Computed values

formula  symmetry  system  method  N(E) within ~0.4 eV of E<sub>F</sub> [states/eV per atom]
cubic Zr<sub>6</sub>AuGa  Pm-3  neutral vacant gallium site, 32-atom supercell  r²SCAN  0.964
YHfPt6  P4/mmm  neutral Pt vacancy (next to 8 Pt and 4 Y), 32-atom cell  BEEF-vdW  0.478